Calculated properties

LAK on r2SCAN geometries predicts that a Zn atom (neighbours O at 1.90, 1.91 and 1.96 Å; H at 1.71 Å; nearest metal Zn at 3.01 Å; 1.71 Å from the defect) at an O vacancy holding two H (charge +1; as two H on metals; the missing O was bonded to 4 Zn; nearest metals Zn at 1.8 Å, Zn at 1.9 Å, Zn at 2.3 Å, Zn at 2.4 Å and Zn at 3.1 Å) in amorphous In-Zn-O with In:Zn = 1:5 (remark: a learned potential made the glass; the structure isn't a minimum in HSE06; the isotropic part lacks core polarization; this form is never the stable one in HSE06) has an a_iso(⁶⁷Zn) of -15.5 MHz, a zinc-67 principal hyperfine parameter A of smallest magnitude of 0.3 MHz, an intermediate-magnitude ⁶⁷Zn A-tensor principal component of -18.3 MHz and a ⁶⁷Zn hyperfine coupling A_zz (largest-magnitude principal value) of -28.4 MHz.

ωB97M-V/SMD//B3LYP-D4 gives aqueous Zr-O scission with H₂SO₄ as the etching species (Zr(OH)₃-OZr(OH)₃ cluster for ZrO₂) (3 further explicit waters, etchant at 1 mol/L, its parts already together, an alternative to the lowest path found, a path on which the metal first binds the new group) (remark: this method missed its lab check; the metal has fewer neighbors than in many solids, so may react far more easily than its film; the metal may hold too few waters; ωB97M-V's barriers on metals are below measured ones; forms with a further bridge, which can be much lower, were left out) a Δ‡G at 25 °C (greatest increase from the reactants or any preceding local minimum) of 57.0 kJ mol⁻¹.

B2GP-PLYP-D3(BJ)//ωB97X-D3(BJ) predicts that the gas-phase dissociative ionization e⁻ + ZnMe(tBu) → Zn(tBu) + CH3⁺ + 2 e⁻ (remark: not checked against measurements) has a minimum energy thermochemically required for the reaction at 0 K of 12.65 eV.

DD-r2SCAN gives a substitutional beryllium impurity in C (space group Fd3̄m) (net spin 3 μB at charge +1 and 2 μB at charge 0) (remark: the spin is unsure; such values missed their lab check) an energy released on relaxing charge state +1 from the equilibrium geometry of charge state 0 to its own of 0.24 eV, a Huang–Rhys factor in charge state +1, starting from the geometry of charge state 0 of 2.3, a ħω_eff, charge state q = +1, along the +1/0 configuration coordinate of 103 meV, an energy released on relaxing charge state 0 from the equilibrium geometry of charge state +1 to its own of 0.31 eV, a Huang–Rhys factor in charge state 0, starting from the geometry of charge state +1 of 2.4 and a ħω_eff, charge state q = 0, along the +1/0 configuration coordinate of 127 meV.

transition-state theory on optB88-vdW//r2SCAN+rVV10 predicts that the reaction [C2H3O2]* + Hf(NO3)4 → NO3* + [C2H3O2]Hf(NO3)3* at a full inhibitor layer of acetic acid (bound by AcOH → C2H3O2* + ½ H2; 6.7 per nm²), less one molecule per cell, on clean Cu(111) surface (1.48 nm² cell, gas at 10 Pa) (remark: not checked against measurements; from a constrained structure, not a true saddle; the product can fall back, so it assumes a further step that takes 1 s; the top may be a constrained point on the way into the layer; with estimated vibrations) has a log10 of net reaction events per site per second at 150 °C, disregarding competing reactions of 2.2, a log10 of net reaction events per site per second at 250 °C, disregarding competing reactions of -0.9 and a log10 of net reaction events per site per second at 350 °C, disregarding competing reactions of -3.0.

RPBE gives the nitrogen interstitial in PdSi (space group Pnma) (remark: not checked against measurements) a formation energy relative to the most stable N site in the extreme Pd-rich limit, where a native defect has zero formation energy of 0.13 eV, a formation energy relative to the most stable N site in the extreme Si-rich limit, where a native defect has zero formation energy of 1.48 eV and a defect formation energy relative to the lowest-energy N site, with chemical potentials halfway between their extremes of 0.81 eV.

HSE06 hybrid DFT predicts that N on O's site in amorphous InGaZnO4 (mean over 3 sites with 1 In + 2 Ga + 1 Zn around the replaced O) (remark: a learned potential made the glass; not checked against measurements, and a related check on crystals missed; the RPA puts such levels lower in energy) has an E_c − ε(1+/1−) of 0.92 eV.

PBEsol + Boltzmann transport with a constant mean free path predicts that NbBe₁₂ (space group I4/mmm) (r2SCAN structure) (remark: the same calculation in r2SCAN missed its lab check) has a weak-field ordinary Hall coefficient at 295 K with the magnetic field along the a axis of 2.21 ×10⁻¹⁰ m³/C, a R_H (ordinary, B → 0, B ∥ c, T = 295 K, negative if electron-like) of 5.32 ×10⁻¹⁰ m³/C and an ordinary Hall effect (OHE) coefficient averaged over orientations at 295 K (weak field, negative for electrons) of 3.25 ×10⁻¹⁰ m³/C.

r2SCAN meta-GGA predicts that InP (space group F4̄3m) (in shear on (111) along [11-2], other stresses relaxed) has a minimum eigenvalue of the acoustic tensor at 31.5% shear strain of 5.6 GPa.

PBEsol on rescaled r2SCAN geometries gives a freestanding [100]-oriented nanowire, 1.16 nm in diameter, of RhAl (space group Pm3̄m) (24 atoms per repeat, as Al12Rh12) (remark: not checked against measurements) an excess energy with respect to bulk at 0 K of 0.691 eV per atom and an effective surface energy γ_eff at 0 K (excess energy per nominal area) of 2.45 J/m².

r2SCAN meta-GGA gives polar orthorhombic (Pca21) Hf₀.₅Zr₀.₅O₂ with Al on 12.5% of the cation sites and Nb on 12.5% of the cation sites (stress-free, one quasi-random Hf12Zr12Al4Nb4O64 cell, uniform polarization reversal with the polar and spacer layers swapping roles) (remark: not checked against measurements) a polarization reversal barrier of 10.9 meV per formula unit, a reaction energy of polarization switching, E_final − E_initial, without dopant rearrangement of 7.2 meV per formula unit and a spontaneous polarisation along c, taken as half the switched charge of 30.9 μC/cm2.

r2SCAN meta-GGA predicts that C at the Rh(111)/N-terminated wurtzite AlN(0001̄) coincidence interface (one solute atom per 0.75 nm², matched at 4:3 surface cells, rotated by 30°, AlN strained by -0.1% and -0.1%) (remark: this method missed its lab check; an idealized interface, with no sites tried inside the AlN; includes a transfer of charge that parted faces wouldn't have) has a Rice-Wang change in work of separation per solute atom, solute on the AlN fracture surface (negative if embrittling) of -1.50 eV and a solute-induced change in the work of separation per unit area, with the solute left on the AlN fracture surface of -0.32 J/m².